Computed values

DFT-HSE06 predicts that polar orthorhombic HfO2 (space group Pca2_1) with 3.12% of the cations replaced by V and 1.56% of the anions replaced by N (cell and ions relaxed to zero stress, single Hf31VO63N SQS cell, single-domain state, 1 along the long axis, 3 along P measured from the fluorite phase) (remark: not checked against measurements) has a d33 piezoelectric coefficient of -1.5 pm/V, a d31 piezoelectric coefficient of -5.9 pm/V, a d32 piezoelectric coefficient of -1.6 pm/V, a d15 piezoelectric coefficient of -5.4 pm/V, a d24 piezoelectric coefficient of 5.5 pm/V and a d33,f (clamped film, along c) of -3.38 pm/V.

DFT-HSE06 predicts that w-GaN:Yb with Yb at 4.17% of cation sites (single-domain, fully relaxed Ga46Yb2N48 supercell, one special quasi-random structure) (remark: the same calculation in r2SCAN+rVV10 missed its lab check) has a d33 piezoelectric coefficient of 3.2 pm/V, a d31 piezoelectric coefficient of -1.6 pm/V, a d15 piezoelectric coefficient of -3.2 pm/V and a d33,f (clamped film, along c) of 2.36 pm/V.

DFT-HSE06 gives wurtzite Al0.75Sc0.25N with In on 4.17% of the cation sites (stress-free, one quasi-random Al34Sc12In2N48 cell, single domain) (remark: the same calculation in r2SCAN+rVV10 missed its lab check) a d33 piezoelectric coefficient of 13.6 pm/V, a d31 piezoelectric coefficient of -5.2 pm/V, a d15 piezoelectric coefficient of -2.7 pm/V and a d33,f (clamped film, along c) of 8.44 pm/V.

DFT-PBEsol gives polar Pca2₁ HfO2 containing Nd on 18.8% of cation sites together with compensating O-site vacancies on 4.69% of O sites (cell and ions relaxed to zero stress, single Hf26Nd6O61 SQS cell, single-domain state, 1 along the long axis, 3 along P measured from the fluorite phase) (remark: not checked against measurements; the polar phase is strongly distorted) a d33 piezoelectric coefficient of -1.5 pm/V, a d31 piezoelectric coefficient of -1.6 pm/V, a d32 piezoelectric coefficient of -0.5 pm/V, a d15 piezoelectric coefficient of 1.9 pm/V, a d24 piezoelectric coefficient of 6.0 pm/V and a d33,f (clamped film, along c) of -2.25 pm/V.

DFT-HSE06 predicts that the polar Pca2₁ phase of Hf0.25Zr0.75O2 with 3.12 cat.% Ge (cell and ions relaxed to zero stress, single Zr24Hf7GeO64 SQS cell, single-domain state, 1 along the long axis, 3 along P measured from the fluorite phase) (remark: not checked against measurements) has a d33 piezoelectric coefficient of -1.8 pm/V, a d31 piezoelectric coefficient of -6.0 pm/V, a d32 piezoelectric coefficient of -2.0 pm/V, a d15 piezoelectric coefficient of -5.9 pm/V, a d24 piezoelectric coefficient of 8.6 pm/V and a d33,f (clamped film, along c) of -3.78 pm/V.

DFT (LDA) gives w-GaN:Lu with Lu at 41.7% of cation sites (single-domain, fully relaxed Ga28Lu20N48 supercell, one special quasi-random structure) (remark: the same calculation in r2SCAN+rVV10 missed its lab check) a d33 piezoelectric coefficient of 20.2 pm/V, a d31 piezoelectric coefficient of -8.2 pm/V, a d15 piezoelectric coefficient of -4.3 pm/V and a d33,f (clamped film, along c) of 9.57 pm/V.

DFT (LDA) predicts that polar orthorhombic ZrO2 (Pca2₁) with N on 6.25% of anion sites, charge-compensated by vacancies on 3.12% of O sites (no applied stress, Zr32O58N4 model cell, single-domain crystal, axis convention: 1 the longest axis, 3 parallel to P on the fluorite-referenced branch) (remark: not checked against measurements; the polar phase is strongly distorted; a more distorted form of the stress-free polar phase is lower) has a d33 piezoelectric coefficient of -0.9 pm/V, a d31 piezoelectric coefficient of 2.4 pm/V, a d32 piezoelectric coefficient of -2.1 pm/V, a d15 piezoelectric coefficient of 3.5 pm/V, a d24 piezoelectric coefficient of 16.3 pm/V and a d33,f (clamped film, along c) of -0.97 pm/V.

r2SCAN+rVV10 gives polar orthorhombic ZrO2 with both Si substitution (6.25% of cation sites) and uncompensated O-site vacancies (3.12% of O sites) (cell and ions relaxed to zero stress, single Zr30Si2O62 SQS cell, single-domain state, 1 along the long axis, 3 along P measured from the fluorite phase) (remark: not checked against measurements) a d33 piezoelectric coefficient of -2.4 pm/V, a d31 piezoelectric coefficient of -2.5 pm/V, a d32 piezoelectric coefficient of -1.7 pm/V, a d15 piezoelectric coefficient of -1.9 pm/V, a d24 piezoelectric coefficient of 9.4 pm/V and a d33,f (clamped film, along c) of -3.73 pm/V.

DFT-PBEsol predicts that Zn and Mo co-doped wurtzite GaN (12.5% and 4.17% of cation sites, respectively) (single-domain, fully relaxed Ga40Zn6Mo2N48 supercell, one special quasi-random structure) (remark: the same calculation in r2SCAN+rVV10 missed its lab check; the gap is narrow, which makes responses unsure) has a d33 piezoelectric coefficient of 3.4 pm/V, a d31 piezoelectric coefficient of -1.7 pm/V, a d15 piezoelectric coefficient of -2.9 pm/V and a d33,f (clamped film, along c) of 2.40 pm/V.

DFT-PBEsol gives wurtzite AlN with Be on 8.33% of the cation sites and Ge on 8.33% of the cation sites (stress-free, one quasi-random Al40Be4Ge4N48 cell, single domain) (remark: the same calculation in r2SCAN+rVV10 missed its lab check) a d33 piezoelectric coefficient of 5.7 pm/V, a d31 piezoelectric coefficient of -2.3 pm/V, a d15 piezoelectric coefficient of -2.8 pm/V and a d33,f (clamped film, along c) of 4.28 pm/V.

DFT-r2SCAN gives polar orthorhombic Hf0.5Zr0.5O2 (space group Pca2_1) with 12.5% of the cations replaced by V and 6.25% of the anions replaced by N (cell and ions relaxed to zero stress, single Hf14Zr14V4O60N4 SQS cell, single-domain state, 1 along the long axis, 3 along P measured from the fluorite phase) (remark: not checked against measurements; the polar phase is strongly distorted; uncertain, as one strain is very soft) a d33 piezoelectric coefficient of -4.2 pm/V, a d31 piezoelectric coefficient of -12.5 pm/V, a d32 piezoelectric coefficient of 1.0 pm/V, a d15 piezoelectric coefficient of -14.8 pm/V and a d24 piezoelectric coefficient of 7.9 pm/V.

r2SCAN+rVV10 gives w-Al0.83Sc0.17N:Gd with Gd at 2.08% of cation sites (single-domain, fully relaxed Al39Sc8GdN48 supercell, one special quasi-random structure) (remark: this method missed its lab check) a d33 piezoelectric coefficient of 10.5 pm/V, a d31 piezoelectric coefficient of -4.1 pm/V, a d15 piezoelectric coefficient of -3.1 pm/V and a d33,f (clamped film, along c) of 6.86 pm/V.

DFT-HSE06 gives Ga and Gd co-doped wurtzite AlN (8.33% and 8.33% of cation sites, respectively) (single-domain, fully relaxed Al40Ga4Gd4N48 supercell, one special quasi-random structure) (remark: the same calculation in r2SCAN+rVV10 missed its lab check) a d33 piezoelectric coefficient of 6.3 pm/V, a d31 piezoelectric coefficient of -2.6 pm/V, a d15 piezoelectric coefficient of -3.7 pm/V and a d33,f (clamped film, along c) of 4.48 pm/V.

DFT-PBEsol gives w-ZnO:Be with Be at 4.17% of cation sites (single-domain, fully relaxed Zn46Be2O48 supercell, one special quasi-random structure) (remark: the same calculation in r2SCAN+rVV10 missed its lab check) a d33 piezoelectric coefficient of 11.0 pm/V, a d31 piezoelectric coefficient of -5.6 pm/V, a d15 piezoelectric coefficient of -12.9 pm/V and a d33,f (clamped film, along c) of 5.48 pm/V.

DFT-PBEsol gives polar orthorhombic HfO2 (Pca21) with clustered Ce dopants on 12.5% of the cation sites (no applied stress, Hf28Ce4O64 model cell, single-domain crystal, axis convention: 1 the longest axis, 3 parallel to P on the fluorite-referenced branch) (remark: not checked against measurements) a d33 piezoelectric coefficient of -2.5 pm/V, a d31 piezoelectric coefficient of -2.3 pm/V, a d32 piezoelectric coefficient of -1.8 pm/V, a d15 piezoelectric coefficient of -1.8 pm/V, a d24 piezoelectric coefficient of 7.8 pm/V and a d33,f (clamped film, along c) of -3.89 pm/V.

DFT-HSE06 gives w-ZnO:Ca with Ca at 33.3% of cation sites (single-domain, fully relaxed Zn32Ca16O48 supercell, one special quasi-random structure) (remark: the same calculation in r2SCAN+rVV10 missed its lab check) a d33 piezoelectric coefficient of 38.7 pm/V, a d31 piezoelectric coefficient of -15.7 pm/V, a d15 piezoelectric coefficient of -9.9 pm/V and a d33,f (clamped film, along c) of 14.47 pm/V.

DFT-HSE06 predicts that wurtzite GaN with Sc on 41.7% of the cation sites, with the dopants filling whole columns along c (stress-free, Ga28Sc20N48 cell, single domain) (remark: the same calculation in r2SCAN+rVV10 missed its lab check) has a d33 piezoelectric coefficient of 14.6 pm/V, a d31 piezoelectric coefficient of -5.5 pm/V, a d15 piezoelectric coefficient of -2.7 pm/V and a d33,f (clamped film, along c) of 8.45 pm/V.

DFT-HSE06 predicts that wurtzite Zn0.67Mg0.33O with uncompensated vacancies on 6.25% of the O sites (stress-free, one quasi-random Zn32Mg16O45 cell, single domain) (remark: the same calculation in r2SCAN+rVV10 missed its lab check) has a d33 piezoelectric coefficient of 11.4 pm/V, a d31 piezoelectric coefficient of -5.0 pm/V, a d15 piezoelectric coefficient of -6.6 pm/V and a d33,f (clamped film, along c) of 6.65 pm/V.

DFT (LDA) gives polar orthorhombic (Pca21) Hf0.5Zr0.5O2 with N on 1.56% of the anion sites and F on 1.56% of the anion sites (cell and ions relaxed to zero stress, single Hf16Zr16O62NF SQS cell, single-domain state, 1 along the long axis, 3 along P measured from the fluorite phase) (remark: not checked against measurements) a d33 piezoelectric coefficient of -2.5 pm/V, a d31 piezoelectric coefficient of -1.1 pm/V, a d32 piezoelectric coefficient of -2.3 pm/V, a d15 piezoelectric coefficient of -1.8 pm/V, a d24 piezoelectric coefficient of 7.9 pm/V and a d33,f (clamped film, along c) of -3.71 pm/V.

DFT-PBEsol predicts that Mg and Ta co-doped wurtzite AlN (25% and 12.5% of cation sites, respectively) (single-domain, fully relaxed Al30Mg12Ta6N48 supercell, one special quasi-random structure) (remark: the same calculation in r2SCAN+rVV10 missed its lab check) has a d33 piezoelectric coefficient of 16.4 pm/V, a d31 piezoelectric coefficient of -5.8 pm/V, a d15 piezoelectric coefficient of -3.4 pm/V and a d33,f (clamped film, along c) of 10.27 pm/V.

DFT (LDA) gives polar orthorhombic (Pca21) HfO2 with Ca on 6.25% of the cation sites and compensating vacancies on 3.12% of the O sites (stress-free, one quasi-random Hf30Ca2O62 cell, single domain, axis 1 the long one and 3 along the polarization as counted from fluorite) (remark: not checked against measurements) a d33 piezoelectric coefficient of -2.2 pm/V, a d31 piezoelectric coefficient of -0.2 pm/V, a d32 piezoelectric coefficient of -2.6 pm/V, a d15 piezoelectric coefficient of -1.1 pm/V, a d24 piezoelectric coefficient of 6.9 pm/V and a d33,f (clamped film, along c) of -3.23 pm/V.

r2SCAN+rVV10 predicts that wurtzite ZnS with Mg on 8.33% of the cation sites (stress-free, one quasi-random Zn44Mg4S48 cell, single domain) (remark: not checked against measurements) has a d33 piezoelectric coefficient of 2.8 pm/V, a d31 piezoelectric coefficient of -1.7 pm/V, a d15 piezoelectric coefficient of -5.1 pm/V and a d33,f (clamped film, along c) of 1.71 pm/V.

r2SCAN+rVV10 predicts that Be and Si co-doped wurtzite GaN (16.7% and 16.7% of cation sites, respectively) (single-domain, fully relaxed Ga32Be8Si8N48 supercell, one special quasi-random structure) (remark: this method missed its lab check) has a d33 piezoelectric coefficient of 2.0 pm/V, a d31 piezoelectric coefficient of -0.9 pm/V, a d15 piezoelectric coefficient of -1.7 pm/V and a d33,f (clamped film, along c) of 1.54 pm/V.

r2SCAN+rVV10 gives wurtzite GaN with Gd on 50% of the cation sites (stress-free, one quasi-random Ga24Gd24N48 cell, single domain) (remark: this method missed its lab check; uncertain, as one strain is very soft) a d33 piezoelectric coefficient of 36.4 pm/V, a d31 piezoelectric coefficient of -17.6 pm/V and a d15 piezoelectric coefficient of -2.2 pm/V.